Calculated properties

With r2SCAN+rVV10, we obtain for the band of the C-C stretch of CH2 bonded to two C (mixed with the bend of CH bonded to two C and Ir; 2 modes per cell) at the reacting site after the step O-H* + Ir(MeCp)(chd) → O-Ir(chd)* + MeCpH (chd = 1,3-cyclohexadiene) on SiO₂(101) (α-cristobalite, 4.9 single silanols/nm²) (A_cell = 1.6 nm²) (remark: the product may have lower forms) a mean bond length ⟨r⟩ of the stretching bonds of 1.518 Å, a Cartesian force constant of the bonded pair projected onto the bond axis of 18.0 eV/Å² and a contribution of the assigned motion to the band of 39 %.